Calculated properties

a-InGaZnO4 (low density, 5.53 g/cc), Ga atom (bonded to 4 O; to 5 O without the defect; 2.31 Å from the defect) at an O vacancy (charge 0; the missing O was bonded to 2 Ga and 3 Zn; nearest metals Zn at 1.7 Å, Ga at 1.7 Å, Ga at 2.3 Å, Zn at 2.4 Å and Zn at 2.5 Å); r2SCAN (remark: not checked against measurements; a learned potential made the glass; with the core hole its sign may differ); initial-state ΔBE(Ga 1s) vs. the Ga mean in the defect-free film: 0.34 eV; ΔEB(Ga 1s, initial state) with respect to the same site in the defect-free cell: 0.32 eV
amorphous InGaZnO_x (In/Ga/Zn molar ratio 3/2/1), Ga atom (bonded to 4 O; to 5 O without the defect; 2.35 Å from the defect) at an O vacancy (charge 0; the missing O was bonded to 2 In and 1 Ga; nearest metals In at 1.7 Å, In at 1.8 Å, Ga at 2.4 Å, In at 3.0 Å and Ga at 3.4 Å); r2SCAN (remark: not checked against measurements; a learned potential made the glass; with the core hole its sign may differ); initial-state ΔBE(Ga 1s) vs. the Ga mean in the defect-free film: 0.23 eV; ΔEB(Ga 1s, initial state) with respect to the same site in the defect-free cell: 0.38 eV
Ga2O3 in the amorphous phase, Ga atom (bonded to 4 O; 3.55 Å from the defect) at interstitial H (charge -1; as a hydroxyl; nearest metals Ga at 2.5 Å, Ga at 2.5 Å, Ga at 2.6 Å, Ga at 2.7 Å and Ga at 2.7 Å); r2SCAN (remark: not checked against measurements; a learned potential made the glass; metals trap two of the electrons, and in HSE06 such forms are almost never as stable as charge +1; includes a lasting rearrangement of the glass; without the cell's charged background, about 0.2 eV higher per unit of positive charge; with the core hole its sign may differ); initial-state ΔBE(Ga 1s) vs. the Ga mean in the defect-free film: 0.01 eV; ΔEB(Ga 1s, initial state) with respect to the same site in the defect-free cell: 0.06 eV
amorphous Ga-Zn mixed oxide with a molar Ga-to-Zn ratio of 5:1, Ga atom (bonded to 4 O; 2.95 Å from the defect) at an O vacancy holding one H (charge +1; as H on metal; the missing O was bonded to 2 Ga and 1 Zn; nearest metals Ga at 1.9 Å, Ga at 2.0 Å, Ga at 3.2 Å, Ga at 3.3 Å and Zn at 3.5 Å); r2SCAN (remark: not checked against measurements; a learned potential made the glass; without the cell's charged background, about 0.2 eV higher per unit of positive charge; with the core hole its sign may differ); initial-state ΔBE(Ga 1s) vs. the Ga mean in the defect-free film: 0.34 eV; ΔEB(Ga 1s, initial state) with respect to the same site in the defect-free cell: 0.21 eV
amorphous InGaZnO_x (In/Ga/Zn molar ratio 2/1/2), Ga atom (bonded to 5 O; 3.86 Å from the defect) at interstitial H (charge -1; as a hydroxyl; nearest metals Zn at 2.3 Å, In at 2.5 Å, Zn at 2.5 Å, In at 2.6 Å and Ga at 2.7 Å); r2SCAN (remark: not checked against measurements; a learned potential made the glass; it may ionize in a larger cell; metals trap two of the electrons, and in HSE06 such forms are almost never as stable as charge +1; includes a lasting rearrangement of the glass; without the cell's charged background, about 0.2 eV higher per unit of positive charge; with the core hole its sign may differ); initial-state ΔBE(Ga 1s) vs. the Ga mean in the defect-free film: -0.12 eV; ΔEB(Ga 1s, initial state) with respect to the same site in the defect-free cell: -0.09 eV
amorphous InGaZnO_x (In/Ga/Zn molar ratio 1/3/2), Ga atom (bonded to 4 O; 3.37 Å from the defect) at interstitial H (charge -1; as a hydroxyl; nearest metals Ga at 2.4 Å, Zn at 2.7 Å, Ga at 2.9 Å, In at 3.1 Å and In at 3.2 Å); r2SCAN (remark: not checked against measurements; a learned potential made the glass; metals trap two of the electrons, and in HSE06 such forms are almost never as stable as charge +1; includes a lasting rearrangement of the glass; without the cell's charged background, about 0.2 eV higher per unit of positive charge; with the core hole its sign may differ); initial-state ΔBE(Ga 1s) vs. the Ga mean in the defect-free film: 0.06 eV; ΔEB(Ga 1s, initial state) with respect to the same site in the defect-free cell: -0.36 eV
amorphous In-Ga-Zn oxide (In:Ga:Zn = 1:4:1), Ga atom (bonded to 4 O; 3.66 Å from the defect) at an O vacancy (charge +2; the missing O was bonded to 1 In and 2 Ga; nearest metals Ga at 2.6 Å, In at 2.7 Å, Ga at 3.1 Å, Ga at 3.3 Å and Zn at 3.4 Å); r2SCAN (remark: not checked against measurements; a learned potential made the glass; includes a lasting rearrangement of the glass; without the cell's charged background, about 0.2 eV higher per unit of positive charge; with the core hole its sign may differ); initial-state ΔBE(Ga 1s) vs. the Ga mean in the defect-free film: -0.03 eV; ΔEB(Ga 1s, initial state) with respect to the same site in the defect-free cell: -0.05 eV
amorphous InGaZnO_x (In/Ga/Zn molar ratio 4/1/1), Ga atom (bonded to 4 O; 2.84 Å from the defect) at interstitial H (charge -1; as a hydroxyl; nearest metals In at 2.6 Å, In at 2.6 Å, Zn at 2.7 Å, In at 2.8 Å and In at 2.8 Å); r2SCAN (remark: not checked against measurements; a learned potential made the glass; metals trap two of the electrons, and in HSE06 such forms are almost never as stable as charge +1; without the cell's charged background, about 0.2 eV higher per unit of positive charge; with the core hole its sign may differ); initial-state ΔBE(Ga 1s) vs. the Ga mean in the defect-free film: -0.36 eV; ΔEB(Ga 1s, initial state) with respect to the same site in the defect-free cell: -0.05 eV